First-principles data

Formula  Case  Method  Shortest bond from adsorbate N to surface Sn [Å]
pyridine adsorbed on fluorinated rutile SnO2(110), with 4.7 terminal F and 4.7 bridging F per nm²  molecularly adsorbed at 0.78 per nm²  r²SCAN+rVV10  2.28